At the hybrid DFT (HSE06) level, the complex formed by a N vacancy and P at the Si position in β-Si3N4 (charge -3, spin 1/2, on the N site with 3 Si at a mean 1.74 Å, about Cs symmetry, nucleus: N with 2 Si at 1.62 to 1.63 Å, 2.75 Å from the atom with the most spin) (remark: its atoms moved far from the named sites) shows a ¹⁴N Fermi contact hyperfine constant of 46.9 MHz, a nitrogen-14 anisotropic hyperfine parameter (A∥ − a)/2 of 5.55 MHz, a quadrupolar coupling constant C_Q for nitrogen-14 of -1.27 MHz, an EFG asymmetry parameter η of 0.68, a site spin magnetisation (Voronoi-cell integration) of 0.126 electrons and a s-projected spin magnetization within the atom's PAW sphere of 0.017 electrons.